Q: What does HSE06-D3//r2SCAN+rVV10 give for NH3 adsorbed on hydroxylated α-Al2O3(0001), with 15.3 bridging OH per nm² (coverage 0.73 per nm², intact) (remark: not checked against measurements)?
A: The adsorption energy (negative if bound) is -0.56 eV.

Q: What does transition-state theory on PBEsol with r2SCAN+rVV10's prefactor give for an isolated Co atom adsorbed at the B-type ledge of Cu(111) (triangular microfacet geometry) (remark: the same calculation in r2SCAN+rVV10 missed its lab check on barriers; the prefactor is assumed, and may be tenfold off; only a scale, as the barrier is under 3 kT)?
A: The step-edge exchange rate per path for adatom descent at 100 °C is 1.1e+11 s⁻¹, the step-edge exchange rate per path for adatom descent at 250 °C is 2.6e+11 s⁻¹ and the step-edge exchange rate per path for adatom descent at 400 °C is 4.1e+11 s⁻¹.